First-principles data

When the etch step (*O)3Zr(OH) + HCl(g) → (*O)3ZrCl + H2O(g) (HCl replacing OH; Zr in place of the reacting Si atom) on α-cristobalite SiO2(101) slab terminated by 4.9 single Si–OH groups per nm² of surface (cell area 1.63 nm²) is calculated with HSE06-D3(BJ)//r²SCAN+rVV10 (remark: the saddle covers only a later part of the step; the saddle may be that of another motion), the theoretical E_gap (thin slab, incl. surface states, TS) is 7.06 eV.